DFT results

PBEsol on HSE06 geometries gives substitutional Ni in diamond cubic Si (space group Fd-3m, #227) (charge -1, spin 1/2, about Cs symmetry, nucleus: Si with 1 Ni at 2.23 Å and 3 Si at 2.31 to 2.40 Å, 2.23 Å from the atom with the most spin) (remark: not the lowest state that a search found; the ground state is unsure) a spin density integrated over the atom's Voronoi cell of 0.013 electrons.
PBEsol on HSE06 geometries gives C at the O position in monoclinic HfO2 (charge +3, spin 1/2, on the O site with 3 Hf at a mean 2.08 Å, about C1 symmetry, nucleus: Hf with 6 O at 2.06 to 2.19 Å and 1 C at 2.31 Å, 2.31 Å from the atom with the most spin) a spin density integrated over the atom's Voronoi cell of 0.093 electrons.
r²SCAN on HSE06 geometries gives a pair made of As at the Si position and a C monovacancy in 4H-SiC (4H polytype, charge 0, spin 1/2, on the hexagonal site of Si and the quasi-cubic site of C, about Cs symmetry, nucleus: C with 4 Si at 1.87 to 1.91 Å, 4.8 Å from the atom with the most spin, mean of 2 alike) a spin density integrated over the atom's Voronoi cell of 0.040 electrons.
DD-PBE0 on HSE06 geometries gives a pair made of C at the Si position and a native O interstitial in α-quartz SiO2 (space group P3_221, #154) (charge -1, spin 1/2, about C1 symmetry, nucleus: Si with 5 O at 1.64 to 1.84 Å, 1.64 Å from the atom with the most spin) (remark: this charge is never the stable one) a spin density integrated over the atom's Voronoi cell of -0.018 electrons.